Computed values

compound; system; theory; remark; net Rh growth per cycle at 400 °C [atoms/nm²]
thermal ALD of Rh on Rh(111) from [RhCl(PF3)2]2, then H2; doses: 10 Pa for 2 s then 100 Pa for 10 s, with 5 s purges; a mean-field microkinetic model on r²SCAN+rVV10//rev-vdW-DF2 (worse than guessing on published processes); "this model missed its lab check; the slab's lower magnetic state isn't used; self-limited growth, with solid Rh2P favoured; not yet steady"; 1.7